Simulation summary

3C-SiC (F4̄3m), Al at the C position (AlC), Q = +3 e, N_unpaired = 2, Al shifted off the lattice site (quasi-interstitial with adjacent vacancy), free-carrier scattering omitted | PBEsol (partly with r2SCAN force constants) + T-matrix and Boltzmann transport (remark: the same calculation in r2SCAN missed its lab check on dopants that give free carriers; the defect's scattering is probably a little low; leaves out scattering by the defect's spin or reorientation; may not be converged in the phonon mesh; from a small supercell, whose images affect the defect strongly) | defect density threshold for 10% suppression of κph at T = 300 K: 1.4e+18 cm⁻³ | defect density threshold for 50% suppression of κph at T = 300 K: 2.9e+19 cm⁻³